Calculated properties

Hf3Zr2Co2 in C2/m, no. 12 / SevenNet-0 (machine-learned potential) / GH: 17.60 GPa / Hill-averaged Young's modulus: 50.18 GPa / VRH Poisson's ratio: 0.426 / longitudinal sound speed in the polycrystalline material: 3.605 km/s / polycrystalline shear wave velocity: 1.297 km/s / elastic-constant Debye temperature TD: 164.5 K
RbYbSe2 in R-3m, no. 166, +1% biaxial (0001) strain at constant perpendicular cell length / DFT-HSE06 (remark: doubtful: two programs disagree under PBEsol; 4f levels left out) / calculated VBM–CBM gap: 2.92 eV